At the PBEsol ΔSCF on r2SCAN+rVV10 geometries level, a C atom (bonded to 3 H and C; C-C 1.52 Å) of intact adsorbed Hf(NEtMe)4 on monoclinic HfO2(-111) fluorinated to 18.3 F atoms/nm² (at a coverage of 0.76/nm²) (remark: its lab check passed, but had no case like this; the surface is metastable, as it has a lower form; a bond of the surface opens) shows an E_B(C 1s) (adsorbate-free surface E_vac = 0, calibrated to one experimental line) of 291.68 eV. According to PBEsol ΔSCF on r2SCAN+rVV10 geometries, a C atom (bonded to H, 2 C and Ru; one of 9 alike) of intact adsorbed (benzene)(1,3-cyclohexadiene)ruthenium on SiO2 (amorphous, dried, strained and exposed Si, free OH: 1.4/nm²) (at a coverage of 0.69/nm²) (remark: its lab check passed, but had no case like this; one small patch, and a learned potential made the glass; the surface is metastable, as it has a lower form) has an E_B(C 1s) (adsorbate-free surface E_vac = 0, calibrated to one experimental line) of 292.15 eV.